BaBiSb in P21/m, wavelength: 1550, thickness: 10 by r2SCAN → share of sunlight that a flat surface absorbs 55 %, transmittance of daylight through a film 10 nm thick 26 %, width of the hyperbolic range of photon energy 0.00 eV, contrast of the reflectance between polarisations at 1550 nm 12 points
stannite-type Cu₂ZnGeTe₄, wavelength: 250, thickness: 10 by PBEsol → share of sunlight that a flat surface absorbs 64 %, transmittance of daylight through a film 10 nm thick 39 %, width of the hyperbolic range of photon energy 0.00 eV, contrast of the reflectance between polarisations at 250 nm 7 points
YCo2Ge2 in I4/mmm by r2SCAN+rVV10 → share of sunlight that a flat surface absorbs 48 %, transmittance of daylight through a film 10 nm thick 36 %, plasmonic quality −ε1/ε2 at 633 nm 0.00, reflectance at 633 nm 44 %
cobalt titanium selenide CoTi₃Se₆ in #148 by r2SCAN → share of sunlight that a flat surface absorbs 60 %, transmittance of daylight through a film 10 nm thick 42 %, plasmonic quality −ε1/ε2 at 633 nm 0.00, reflectance at 633 nm 37 %, mean ε2 of the transitions between bands from 800 to 2500 nm 16.0, mean absorption of a small sphere in water from 700 to 1350 nm 7.0 μm² per μm³
corundum-type titanium sesquioxide in #167, wavelength: 1000, thickness: 10 by r2SCAN → share of sunlight that a flat surface absorbs 48 %, transmittance of daylight through a film 10 nm thick 53 %, width of the hyperbolic range of photon energy 0.49 eV, contrast of the reflectance between polarisations at 1000 nm 3 points
bismuth uranium nitride BiU₂N₂ in #139 by r2SCAN → share of sunlight that a flat surface absorbs 55 %, transmittance of daylight through a film 200 nm thick 0.00 %, plasmonic quality −ε1/ε2 at 555 nm 0.00, reflectance at 555 nm 45 %
intermetallic Fe₃Ir₅ in #65 by r2SCAN → share of sunlight that a flat surface absorbs 28 %, transmittance of daylight through a film 10 nm thick 8 %, plasmonic quality −ε1/ε2 at 250 nm 0.71, reflectance at 250 nm 58 %
ordered HgGe₀.₅Si₀.₅As₂ in #82, wavelength: 633, thickness: 10 by PBEsol → share of sunlight that a flat surface absorbs 53 %, transmittance of daylight through a film 10 nm thick 28 %, width of the hyperbolic range of photon energy 0.00 eV, contrast of the reflectance between polarisations at 633 nm 8 points, redness a* less yellowness b* 3.1
δ-tantalum mononitride in #225 by r2SCAN → share of sunlight that a flat surface absorbs 7 %, transmittance of daylight through a film 10 nm thick 27 %, plasmonic quality −ε1/ε2 at 532 nm 3.51, reflectance at 532 nm 89 %, contrast of the reflectance between polarisations at 532 nm 0 points
HfMn3 in P3m1 by r2SCAN → share of sunlight that a flat surface absorbs 44 %, transmittance of daylight through a film 10 nm thick 22 %, plasmonic quality −ε1/ε2 at 300 nm 0.165, reflectance at 300 nm 48 %
MgTiIn2 in P4/mmm by r2SCAN+rVV10 → share of sunlight that a flat surface absorbs 41 %, transmittance of daylight through a film 10 nm thick 13 %, plasmonic quality −ε1/ε2 at 633 nm 0.00, reflectance at 633 nm 56 %
Bi₃Cu₂Sb₃O₁₄ in #166 by r2SCAN → share of sunlight that a flat surface absorbs 83 %, transmittance of daylight through a film 200 nm thick 48 %, plasmonic quality −ε1/ε2 at 555 nm 0.00, reflectance at 555 nm 18 %